Calculated properties

r2SCAN+rVV10 predicts that CsSbZn in #194 has a mass density of 4.97 g/cm³, an energy relative to competing phases of -80 meV per atom and an energy of cohesion of 2.26 eV per atom. r2SCAN meta-GGA gives Ni2Pd5Zn in #139 a mass density of 10.80 g/cm³, an energy relative to competing phases of 37 meV per atom, an energy of cohesion of 4.06 eV per atom and a DOS at EF of 0.80 per eV per atom. DFT (PBEsol) predicts that BLiSi2 in #137 has a mass density of 2.41 g/cm³ and an energy relative to competing phases of -12 meV per atom. r2SCAN meta-GGA gives Sc4Si3 in #1 a mass density of 3.23 g/cm³, an energy relative to competing phases of 56 meV per atom, an energy of cohesion of 5.08 eV per atom and a DOS at EF of 0.74 per eV per atom. r2SCAN meta-GGA gives H6Pd2Sc5 in #139 a mass density of 4.84 g/cm³, an energy relative to competing phases of 7 meV per atom, an energy of cohesion of 4.05 eV per atom and a DOS at EF of 0.35 per eV per atom. r2SCAN meta-GGA gives Pd13Se2 in #2 a mass density of 11.04 g/cm³, an energy relative to competing phases of 39 meV per atom, an energy of cohesion of 3.97 eV per atom and a DOS at EF of 0.81 per eV per atom. r2SCAN+rVV10 gives CBi in C2/m a mass density of 6.52 g/cm³, an energy relative to competing phases of 966 meV per atom, an energy of cohesion of 4.16 eV per atom and a DOS at EF of 0.01 per eV per atom. r2SCAN+rVV10 predicts that BiF6Sc3 in #63 has a mass density of 4.14 g/cm³, an energy of cohesion of 5.52 eV per atom and a DOS at EF of 0.217 per eV per atom. r2SCAN meta-GGA predicts that PdSn in #194 has a mass density of 9.29 g/cm³, an energy of cohesion of 4.17 eV per atom and a DOS at EF of 0.446 per eV per atom. r2SCAN+U predicts that Ni2O5Rh2 in #166 has a mass density of 7.19 g/cm³ and an energy relative to competing phases of 139 meV per atom. r2SCAN meta-GGA predicts that CuHf2O5 in #7 has a mass density of 8.69 g/cm³, an energy relative to competing phases of 58 meV per atom and an energy of cohesion of 6.84 eV per atom. r2SCAN+U predicts that O4TcTi in #12 has a mass density of 5.43 g/cm³ and an energy relative to competing phases of 10 meV per atom. r2SCAN meta-GGA predicts that La3MoO6 in #2 has a mass density of 5.90 g/cm³ and an energy of cohesion of 6.56 eV per atom. r2SCAN+rVV10 predicts that CrFe3As3 in P63/mmc has a mass density of 6.98 g/cm³, an energy relative to competing phases of 109 meV per atom, an energy of cohesion of 4.04 eV per atom and a DOS at EF of 0.60 per eV per atom. r2SCAN+U predicts that Fe17Ti7O32 in P1 has a mass density of 4.81 g/cm³ and an energy relative to competing phases of 14 meV per atom. r2SCAN meta-GGA gives AlNi4S4 in #215 a mass density of 4.58 g/cm³, an energy of cohesion of 4.26 eV per atom and a DOS at EF of 0.65 per eV per atom.